Simulation summary

r²SCAN+rVV10 gives Pb31VSe32 (No. 139) an elastic shear modulus of 30 GPa and a modulus of elasticity of 76 GPa.

r²SCAN predicts that Ti3AlC4 (No. 221) has an elastic shear modulus of 155 GPa and a modulus of elasticity of 385 GPa.

r²SCAN gives Ti4TaIr (No. 12) an elastic shear modulus of 67 GPa and a modulus of elasticity of 176 GPa.

r²SCAN+rVV10 gives Er5As4Se (No. 71) an elastic shear modulus of 63 GPa and a modulus of elasticity of 154 GPa.

r²SCAN+U gives VP2O7 (No. 4) an elastic shear modulus of 42 GPa and a modulus of elasticity of 105 GPa.

r²SCAN gives CuHg2InS4 (Pmn21) an elastic shear modulus of 20 GPa and a modulus of elasticity of 54 GPa.

r²SCAN+rVV10 predicts that K2CaPbO4 (No. 10) has an elastic shear modulus of 47 GPa and a modulus of elasticity of 119 GPa.

r²SCAN+D4 predicts that BiZr4Te3 (No. 59) has an elastic shear modulus of 32 GPa and a modulus of elasticity of 78 GPa.

r²SCAN+rVV10 predicts that Sc2GeO2 (No. 139) has an elastic shear modulus of 29 GPa and a modulus of elasticity of 79 GPa.

r²SCAN gives YNbSi (No. 129) an elastic shear modulus of 55 GPa and a modulus of elasticity of 141 GPa.

r²SCAN+rVV10 predicts that ordered Hg0.75Zn0.25S (No. 215) has an elastic shear modulus of 17 GPa and a modulus of elasticity of 46 GPa.

r²SCAN gives Tm2GeS (No. 166) an elastic shear modulus of 51 GPa and a modulus of elasticity of 126 GPa.

r²SCAN predicts that SrNiSn3 (No. 107) has an elastic shear modulus of 29 GPa and a modulus of elasticity of 75 GPa.

PBEsol predicts that La4PdCu3 (No. 25) has an elastic shear modulus of 13 GPa and a modulus of elasticity of 35 GPa.

r²SCAN+rVV10 predicts that Pd4PbGeAs2 (Pm) has an elastic shear modulus of 28 GPa and a modulus of elasticity of 78 GPa.

r²SCAN predicts that perovskite KUO3 has an elastic shear modulus of 72 GPa and a modulus of elasticity of 185 GPa.

r²SCAN+rVV10 predicts that Ba4SnSb4 (No. 137) has an elastic shear modulus of 16 GPa and a modulus of elasticity of 42 GPa.

r²SCAN predicts that CsTaWO6 (No. 74) has an elastic shear modulus of 97 GPa and a modulus of elasticity of 235 GPa.

r²SCAN gives Ta5GaB2 (No. 140) an elastic shear modulus of 156 GPa and a modulus of elasticity of 384 GPa.

r²SCAN+rVV10 predicts that Nb2Fe3Co (No. 194) has an elastic shear modulus of 82 GPa and a modulus of elasticity of 211 GPa.

r²SCAN+rVV10 predicts that Sc4BSe3 (No. 65) has an elastic shear modulus of 65 GPa and a modulus of elasticity of 158 GPa.

r²SCAN predicts that Au2ZnAl (No. 99) has an elastic shear modulus of 40 GPa and a modulus of elasticity of 106 GPa.

r²SCAN+U predicts that iron phosphate (No. 61) has an elastic shear modulus of 13 GPa and a modulus of elasticity of 24 GPa.

r²SCAN predicts that ScInF6 (No. 148) has an elastic shear modulus of 23 GPa and a modulus of elasticity of 43 GPa.